First-principles data

Fe13Sn2 intermetallic (P-1), (011) face by r2SCAN → surface energy γ 1.8 J/m²
TlTaCl6 (C2/c) by HSE06 with spin-orbit coupling where it matters, at 300 K → m*_DOS,e (HSE06) 1.82 m0
CuSiAsS (R3m) by r2SCAN+rVV10 → bulk modulus B 88 GPa
Ca2LaN (R-3m) by r2SCAN → V/N 29 Å^3/atom
LiNbO3-type ZnTiO3 (R3c) by r2SCANh, of the electrons alone, at long wavelengths → birefringence δ 0.135, refractive index n 2.265
indium aluminum oxide InAlO3 (P6_3/mmc) by r2SCAN → formation enthalpy -2.5 eV/atom
yttrium iridium phosphide YIr3P (I4mm) by r2SCAN → V/N 17 Å^3/atom
titanium vanadium carbide Ti3VC4 (R-3m), spin-orbit: if heavy by r2SCAN with the coupling to phonons → γ (r2SCAN, with SOC correction if any) 8.25 mJ/(mol K²)
strontium iron molybdenum oxide Sr3Fe2MoO9 (C2/m) by r2SCAN → V/N 12 Å^3/atom
silver chromium diselenide (AgCrSe2) (R3m) by Boltzmann equation in r2SCAN → mean relative spectral width of the phonon modes at 300 K from Boltzmann transport theory at the r²SCAN level 32.74 %
Mg2Ge3O8 (C2/m) by perturbation theory (r2SCAN) → electronic relative permittivity ε_el provided to AMSET 3.3
silver zinc indium sulfide AgZn2InS4 (I-4), (110) face by r2SCAN+rVV10 → surface energy γ 0.9 J/m²
Zr4CuAl intermetallic (I422), (312) face by r2SCAN → surface energy γ 1.8 J/m²
platinum rhodium germanide Pt2RhGe (Fmmm) by r2SCAN → crystallographic density D_x 15.90 g cm⁻³, energy above the lowest-energy combination of other phases 36 meV/atom, cohesive energy E_c 5.51 eV/atom, density of states at the Fermi level 0.86 per eV per atom
copper tantalum oxide CuTaO3 (C2/m) by r2SCANh → net spin moment 0.0 μ_B/atom
lakargiite (calcium zirconium oxide), (010) face by r2SCAN → surface energy γ 1.3 J/m²